When an adlayer of CH3C on Al/Ir-terminated IrAl(110) (1.02 nm² cell) is calculated with optB88-vdW//rev-vdW-DF2 (remark: not checked against measurements; lies above a mixture of thinner and denser layers in rev-vdW-DF2), the mean reaction energy per adsorbate for forming the adlayer from CH4(g) and H2(g), at 8.8 nm⁻² is 2.46 eV.

We ran CCSD(T)//ωB97X-D3(BJ) on the gas-phase dissociative ionization e⁻ + PtBr2 → PtBr⁺ + Br + 2 e⁻ (remark: not checked against measurements) and found that its reaction threshold energy from thermochemistry at 0 K is 12.40 eV.